Simulation summary

Pca2₁ Hf0.5Zr0.5O2 with Zn on 3.12% and W on 3.12% of the cation sites, unstressed, disorder represented by a single Hf15Zr15ZnWO64 quasirandom cell; r2SCAN+rVV10; effective CN of W: 6.3; mean bond distance of W to its bonded neighbours: 1.970 Å; effective CN of O: 3.3; mean bond distance of O to its bonded neighbours: 2.125 Å